Calculated properties

When La3TiAl2O9 [P4/mmm, no. 123] (-2% uniaxial strain along [110]) is calculated with DFT (PBE), the average strain perpendicular to the loading direction is 0.549 %.
We ran DFT (r2SCAN) on V3W4N7 [P3m1, no. 156] (-1.6% uniaxial strain along [0001]) and found that its average strain perpendicular to the loading direction is 0.394 %.